Calculated properties

rev-vdW-DF2 gives the SiHCl2–H bond-breaking step SiH2Cl2* → SiHCl2* + H* on Ni-terminated δ-Ni2Si(100) (b < a < c) with 5.7 Cl nm⁻² preadsorbed (1.05 nm² cell) (remark: this method missed its lab check on clean surfaces' barriers) an energy of the transition state relative to the gas-phase reactant of -0.94 eV and an energy of the transition state less that on the clean surface, both relative to the gas of 0.85 eV.
RPBE//rev-vdW-DF2 predicts that the reaction CH3CH2I* → CH3CHI* + H* on Ir(111) precovered with 1.9 hfac per nm² (1.61 nm² cell, hfac: hexafluoroacetylacetonate) (remark: any barrier to entering the layer is left out) has an energy of the transition state relative to the gas-phase reactant of 1.55 eV.
rev-vdW-DF2 predicts that the reaction MoO2Br2* → MoOBr2* + O* on Mo(321) precovered with 10.8 O per nm² (1.11 nm² cell) (remark: this method missed its lab check on clean surfaces' barriers; the barrier may be too high, as the path starts above the reactants' lowest state; the saddle has no imaginary mode on a rigid slab; the surface itself rearranges; the layer rearranges into a higher form than its reference, and a lower one may exist) has an energy of the transition state relative to the gas-phase reactant of -2.27 eV and an energy of the transition state less that on the clean surface, both relative to the gas of 3.98 eV.
optB88-vdW//rev-vdW-DF2 gives the loss of one H atom from adsorbed Si2H6 to the Ru(10-15) surface, leaving SiH3SiH2* and H*, at an oxygen precoverage of 8.9 atoms per nm² (1.35 nm² cell) (remark: the same calculation in rev-vdW-DF2 missed its lab check on clean surfaces' barriers; the search may have missed a lower arrangement of the layer; the barrier may be too low, as DFT didn't follow the whole path) an energy of the transition state relative to the gas-phase reactant of -1.06 eV.
RPBE//rev-vdW-DF2 predicts that the reaction SiCl4* → SiCl3* + Cl* on Si-terminated CoSi2(111) precovered with 3.4 acac per nm² (1.49 nm² cell, acac: acetylacetonate) (remark: the layer has a lower arrangement that the search missed; the barrier may be too high, as the path starts above the reactants' lowest state; the surface itself rearranges; counts from the reactant's rearranged layer; the top may be too high, as its layer is in a higher form than the reactant's; the barrier may be too low, as DFT didn't follow the whole path) has an energy of the transition state relative to the gas-phase reactant of 2.08 eV.
r2SCAN+rVV10//rev-vdW-DF2 predicts that scission of surface-bound RhCl(PF3)2 into surface-bound RhCl(PF3) and PF3 on Rh(211) predosed with Al to 5.6 atoms/nm² (1.78 nm² cell) (remark: the same calculation in rev-vdW-DF2 missed its lab check on clean surfaces' barriers; the slab's lower magnetic state isn't used) has an energy of the transition state relative to the gas-phase reactant of -3.80 eV.
r2SCAN+rVV10//rev-vdW-DF2 predicts that Si2Cl6(ads) → SiCl2SiCl3(ads) + Cl(ads) on tetragonal MoSi2(112) (Si termination, Si precoverage 16.9 nm⁻²) (1.24 nm² cell) (remark: the same calculation in rev-vdW-DF2 missed its lab check on clean surfaces' barriers; the layer has a lower arrangement that the search missed; the surface itself rearranges; counts from the reactant's rearranged layer; DFT didn't follow the whole path) has an energy of the transition state relative to the gas-phase reactant of -0.43 eV.
optB88-vdW//rev-vdW-DF2 predicts that SiH2I2(ads) → SiH2I(ads) + I(ads) on tetragonal WSi2(112) (Si termination, Si precoverage 14.5 nm⁻²) (1.24 nm² cell) (remark: the same calculation in rev-vdW-DF2 missed its lab check on clean surfaces' barriers; the barrier may be far too high, as the path may not begin at the reactant's lowest pose; the search may have missed a lower arrangement of the layer) has an energy of the transition state relative to the gas-phase reactant of -0.56 eV and an energy of the transition state less that on the clean surface, both relative to the gas of -0.07 eV.
RPBE//rev-vdW-DF2 predicts that the reaction ScCp2Cl* → ScCpCl* + (Cp)* on Al/Sc-terminated Al3Sc(111) precovered with 6.9 CH3 per nm² (2.03 nm² cell) (remark: the barrier may be far too high, as the path may not begin at the reactant's lowest pose; DFT didn't follow the whole path) has an energy of the transition state relative to the gas-phase reactant of 3.31 eV.
r2SCAN+rVV10//rev-vdW-DF2 gives the reaction Cu(dmap)2* → Cu(CH3N(CH3)CH2C(CH3)O)(dmap)* + H* on Al/Cu-terminated θ-CuAl2(101) (dmap: 1-dimethylamino-2-propoxide) (remark: the same calculation in rev-vdW-DF2 missed its lab check; the barrier may be far too high, as the path may not begin at the reactant's lowest pose; it probably has a faster way to split) an energy of the transition state relative to the gas-phase reactant of -2.60 eV.
rev-vdW-DF2 gives the reaction HF* → F* + H* on Si-terminated C54-TiSi2(111) precovered with 15.4 F per nm² (1.36 nm² cell) (remark: this method missed its lab check on clean surfaces' barriers; the layer has a lower arrangement that the search missed; the surface itself rearranges; counts from the reactant's rearranged layer; may include a further rebuilding of the surface) an energy of the transition state relative to the gas-phase reactant of 0.27 eV and an energy of the transition state less that on the clean surface, both relative to the gas of 0.20 eV.
r2SCAN+rVV10//rev-vdW-DF2 gives the surface reaction AlI3* → AlI2* + I* on NiAl (110), Al/Ni-terminated, carrying 3.0 EtCp per nm² beforehand (1.64 nm² cell) (remark: the same calculation in rev-vdW-DF2 missed its lab check on clean surfaces' barriers; the saddle has no imaginary mode on a rigid slab; any barrier to entering the layer is left out) an energy of the transition state relative to the gas-phase reactant of -0.57 eV.